Calculated properties

When Sc$_{3}$Mn$_{2}$PtGe$_{3}$ (space group Amm2, orthorhombic) is calculated with r2SCAN, the DOS at E$_{F}$ with SOC is 0.38 per eV per atom.